Simulation summary

At the r2SCAN level, NpRuSbH₂ (space group Cmcm) shows a volume of 14.0 Å³/atom.
According to r2SCAN+U+rVV10, Rb2TlFeCl6 (space group R-3m) has a volume of 30.7 Å³/atom.